DFT results

formula	space group	case	functional	remark	theoretical electronic band gap [eV]
Sc4Ru2ZnGa	R-3m	(11-20) slab, 11.4 Å slab	DFT-HSE06	-	0.00
MgPd2Ag6	C2/m	(001) slab, 12.0 Å slab	DFT-r2SCAN	-	0.00
Ni3AgSn3	Cm	(010) slab, 4.1 Å slab	WC	-	0.00
SrPdTe	I4_1md	-	SCAN+rVV10	-	0.19
Ti5Co4Al	P4/mmm	(110) surface, 4.1 Å film	DFT-PBEsol	-	0.00
LaPd	P2_1/m	-	DFT-HSE06	-	0.00
Ba3Mg2As4	C2/m	(010) slab, 6.8 Å slab	HSEsol	doubtful: the gap is so narrow that the bands may be crossed or inverted	0.10
Cd2SeTe	Cm	(010) slab, 4.5 Å slab	DFT-PBEsol	-	2.19
Cs4Ca4AsPSb2	I4mm	-	DFT-HSE06	-	2.21
wurtz-stannite Ag2HgGeS4	-	-	WC	-	0.20
K2CdPbO4	P2/m	-	DFT-HSE06	-	2.13
Pb2O3	Pnma	-	HISS	-	1.44
CdSnO2	P21/m	(110) surface, 8.3 Å film	HSE12	-	2.23
YAu4Ag2	I4/mmm	-	vdW-DF	-	0.00
La2O	P4/mmm	-	r2SCAN+SOC	-	0.00
BaCaZn	P4/nmm	(110) slab, 10.9 Å slab	HSE12s	-	0.00